Calculations on the gas-phase dissociation MoCl2(NCMe)⁺ (rearranged) → MoCl2⁺ + MeCN (NCMe: acetonitrile) with ωB97M-V//ωB97X-D3(BJ) (remark: not checked against measurements) yield a ΔE of dissociation at 0 K of 2.88 eV. With r2SCAN-D4/SMD//B3LYP-D4 with 12 explicit outer waters, we obtain for the aqueous equilibrium [Mn(H2O)6]²⁺ + H2PO4⁻ ⇌ [Mn(H2PO4)(H2O)5]⁺ + H2O (ligand, in any protonation state: phosphate) (remark: the same calculation in ωB97M-V/SMD missed its lab check; the method's mean absolute error on like measurements is 1.9 log units) a common logarithm of the equilibrium binding constant at 25 °C of 2.3. With CCSD(T)//ωB97X-D3(BJ), we obtain for the gas-phase dissociative ionization e⁻ + n-C6H14 → CH3CHCH2CH2CH2CH3 + H⁺ + 2 e⁻ (parent molecule: hexane) a thermochemical onset at 0 K of 17.78 eV. Calculations on Sn-site Al in tetragonal rutile tin dioxide (charge +1, spin 1, about C1 symmetry, nucleus: Sn with 6 O at 2.06 to 2.11 Å, 3.64 Å from the atom with the most spin, mean of 2 alike) with PBEsol on HSE06 geometries (remark: not a gapped ground state in this method) yield a spin density integrated over the atom's Voronoi cell of -0.001 electrons. Calculations on 6-atom Ni nucleus on a Co(0001) substrate (unreacted with the surface) with RPBE (remark: the same calculation in r2SCAN+rVV10 missed its lab check) yield an energy of the heaped or upright form less the flat-lying form of 1.03 eV. With HSE06 ΔSCF, we obtain for a Si atom (bonded to 4 O at 1.60 to 1.65 Å; 6.7 Å into the amorphous SiO2 from the interface) in a stack of m-HfO₂(001) on a-SiO₂ (remark: atoms' shifts narrowly missed their lab check; one small model of the interface; the frozen core made Si's shifts 12% too large in test molecules) a ΔBE(Si 2p) vs. the amorphous SiO₂ interior mean of 0.03 eV. Calculations on the gas-phase reaction ZnMe(NHiPr) → ZnMe(NH2) + propene with r2SCAN-D4//PBE0-D3(BJ) (remark: not checked against measurements) yield a reaction enthalpy at 298 K of 66.0 kJ/mol. Calculations on the gas-phase dissociation F3NO → NF3 + O with B2GP-PLYP-D3(BJ)//ωB97X-D3(BJ) (remark: not checked against measurements) yield a bond dissociation energy at 0 K of 2.89 eV. With DFT-r2SCAN, we obtain for an O atom (bonded to 1 In and 2 Ga at 1.80 to 2.50 Å) in amorphous multicomponent oxide with In, Ga and Zn cations in a mole ratio of 1:4:1 (defect-free, quenched sample 1) (remark: such values missed their lab check; a learned potential made the glass) a ¹⁷O quadrupolar coupling constant C_Q of 5.32 MHz and an asymmetry parameter η of the electric field gradient tensor of 0.35. Calculations on the reaction Ru(tmm)(CO)3 → Ru(tmm)(CO)2* + CO* (Ru(tmm)(CO)3 = tricarbonyl(trimethylenemethane)ruthenium) at a full inhibitor layer of bis(dimethylamino)dimethylsilane (bound by SiMe2(NMe2)2 → SiC4H12N* + C2H6N*; 1.1 per nm²) on clean TiN(100) (1.78 nm² cell) with optB88-vdW//r2SCAN+rVV10 (remark: not checked against measurements) yield an energy of the adsorbed products relative to the separated reactants of 0.17 eV. Calculations on off-center N on Ir's site in Ir (Fm-3m) with RPBE (remark: not checked against measurements) yield a defect formation energy relative to the lowest-energy N site of 0.74 eV. Calculations on Al-substituted Pbca HfO₂ (antipolar orthorhombic), Al/(all cations) = 18.8%, compensating O vacancy site fraction = 4.69% (stress-free, one quasi-random Hf26Al6O61 cell) with r2SCAN+rVV10 yield an effective number of nearest neighbors of Al of 4.8, a mean bond distance of Al to its bonded neighbours of 1.864 Å, an effective number of nearest neighbors of Hf of 6.5, a mean bond distance of Hf to its bonded neighbours of 2.119 Å, an effective number of nearest neighbors of O of 3.1 and a mean bond distance of O to its bonded neighbours of 2.061 Å. With DFT-HSE06, we obtain for Si-site S in 4H-silicon carbide (in its lowest form at each charge) (remark: not checked against measurements) an algebraically smallest eigenvalue of P_ij, the elastic dipole tensor, in the +2 charge state with E_F at the valence-band edge (positive if the crystal expands) of -10.8 eV, an intermediate principal value of the elastic dipole tensor (positive = expansive) for charge state +2, Fermi level at the VBM of -1.9 eV and a largest elastic dipole eigenvalue at charge +2, Fermi energy at the valence-band maximum (positive if the lattice expands) of -1.9 eV. Calculations on Si-site As in quartz (silica) (P3₂21, no. 154) (charge 0, spin 1/2, about C2 symmetry, nucleus: As with 4 O at 1.74 to 1.82 Å, part of the defect and with the most spin) with DD-PBE0 on HSE06 geometries (remark: this charge is never the stable one) yield a ⁷⁵As NQCC of -85.6 MHz and a spin density integrated over the atom's Voronoi cell of 0.412 electrons. With r2SCAN with HSE06 band edges, we obtain for W-site Zr in tungsten trioxide (P2₁/c, no. 14) (remark: less sure for a partly filled d or f shell; the host's gap is unsure) a charge-state transition level (+1/+2) referenced to the VBM of 0.76 eV and a charge-state transition level (+1/+2) under the CBM of 2.34 eV. With r2SCAN + Boltzmann transport with a constant mean free path, we obtain for C16 Zr₂Ni (I4/mcm, no. 140) (r2SCAN structure) (remark: this method missed its lab check; the mean Hall coefficient's sign depends on the scattering that is assumed; the bands' parts of the mean Hall coefficient nearly cancel, so unequal scattering could change even its sign) a low-field Hall coefficient R_0 for H ∥ a at T = 295 K of 1.15 ×10⁻¹⁰ m³/C, a R_H (ordinary, B → 0, B ∥ c, T = 295 K, negative if electron-like) of -1.17 ×10⁻¹⁰ m³/C and a direction-averaged initial slope dρ_H/dB of the ordinary Hall resistivity at 295 K (negative if electron-like) of 0.377 ×10⁻¹⁰ m³/C.